r2SCAN-D4//PBE0-D3(BJ) predicts that gaseous [CoCl2]2 (remark: a ground state's spin is unsure) has an energy of the septet relative to the singlet of 4.8 kJ/mol.
PBE0-D3(BJ) predicts that gaseous [CoI2]2 (remark: a ground state's spin is unsure) has an energy of the septet relative to the singlet of 4.0 kJ/mol.